{"formula": "amorphous GaZnO_x (Ga/Zn = 5/1)", "case": "O atom (bonded to 3 Ga and 1 Zn; 2.92 Å from the defect) at an O vacancy holding one H (charge +1; as H on metal; the missing O was bonded to 3 Ga; nearest metals Ga at 1.8 Å, Ga at 2.2 Å, Ga at 2.4 Å, Ga at 3.3 Å and Ga at 3.5 Å)", "xc": "HSE06 on r2SCAN geometries", "remark": "such values missed their lab check; a learned potential made the glass", "¹⁷O quadrupolar coupling constant C_Q [MHz]": 2.72}
{"formula": "amorphous In-Zn oxide (In:Zn = 1:3)", "case": "O atom (bonded to 1 In and 3 Zn; 3.69 Å from the defect) at interstitial H (charge -1; as H on metal; nearest metals Zn at 1.7 Å, Zn at 1.8 Å, Zn at 2.5 Å, Zn at 2.6 Å and Zn at 3.0 Å)", "xc": "LAK on r2SCAN geometries", "remark": "such values missed their lab check; a learned potential made the glass; usually not the lowest form at this charge; includes a lasting rearrangement of the glass; the sign means little, as η is near 1", "¹⁷O quadrupolar coupling constant C_Q [MHz]": 1.37}
{"formula": "amorphous InGaZnO4 of low density (5.53 g/cm³)", "case": "O atom (bonded to 3 In and 1 Zn; 3.64 Å from the defect) at an O vacancy (charge 0; the missing O was bonded to 2 In and 1 Ga; nearest metals Ga at 1.8 Å, In at 1.8 Å, In at 2.7 Å, Ga at 2.9 Å and Zn at 3.3 Å)", "xc": "r2SCAN", "remark": "such values missed their lab check; a learned potential made the glass", "¹⁷O quadrupolar coupling constant C_Q [MHz]": 2.31, "ηQ": 0.53}
{"formula": "amorphous GaZnO_x (Ga/Zn = 1/1)", "case": "O atom (bonded to 1 Ga and 2 Zn; 1.93 Å from the defect) at interstitial H (charge -1; as a hydroxyl; nearest metals Ga at 2.3 Å, Zn at 2.5 Å, Zn at 2.8 Å, Zn at 2.9 Å and Zn at 3.0 Å)", "xc": "r2SCAN", "remark": "such values missed their lab check; a learned potential made the glass; metals trap two of the electrons, and in HSE06 such forms are almost never as stable as charge +1; includes a lasting rearrangement of the glass", "¹⁷O quadrupolar coupling constant C_Q [MHz]": 3.41, "ηQ": 0.46}
{"formula": "amorphous oxide with a metal composition of In:Ga:Zn = 1:3:2", "case": "O atom (bonded to 1 In, 2 Ga and 1 Zn; 3.66 Å from the defect) at interstitial H (charge +1; as a hydroxyl; nearest metals Ga at 2.4 Å, Zn at 2.5 Å, Zn at 2.8 Å, Zn at 2.9 Å and Zn at 2.9 Å)", "xc": "r2SCAN", "remark": "such values missed their lab check; a learned potential made the glass", "¹⁷O quadrupolar coupling constant C_Q [MHz]": 2.91, "ηQ": 0.57}
{"formula": "amorphous In-Ga-Zn oxide (In:Ga:Zn = 4:1:1)", "case": "O atom (bonded to 2 In and 2 Zn; 2.95 Å from the defect) at an O vacancy holding one H (charge +1; as H on metal; the missing O was bonded to 4 In; nearest metals In at 2.0 Å, In at 2.3 Å, In at 2.6 Å, In at 2.6 Å and In at 3.5 Å)", "xc": "HSE06 on r2SCAN geometries", "remark": "such values missed their lab check; a learned potential made the glass; the sign means little, as η is near 1", "¹⁷O quadrupolar coupling constant C_Q [MHz]": -3.53}
{"formula": "amorphous GaZnO_x (Ga/Zn = 2/1)", "case": "O atom (neighbours Ga at 1.79 Å (which has 4 O), Ga at 1.98 Å (5 O), Ga at 1.98 Å (5 O); 2.69 Å from the defect) at interstitial H (charge -1; as H on metal; nearest metals Ga at 1.7 Å, Ga at 1.8 Å, Ga at 3.2 Å, Ga at 3.3 Å and Ga at 3.6 Å)", "xc": "LAK on r2SCAN geometries", "remark": "such values missed their lab check; a learned potential made the glass; usually not the lowest form at this charge; includes a lasting rearrangement of the glass", "¹⁷O quadrupolar coupling constant C_Q [MHz]": 4.90, "ηQ": 0.73}
{"formula": "amorphous oxide with a metal composition of In:Ga:Zn = 1:1:2", "case": "O atom (bonded to 2 Ga and 1 Zn at 1.81 to 2.03 Å), defect-free, melt-quenched sample 1", "xc": "r2SCAN with semicore states", "remark": "such values missed their lab check; a learned potential made the glass", "¹⁷O quadrupolar coupling constant C_Q [MHz]": 5.46}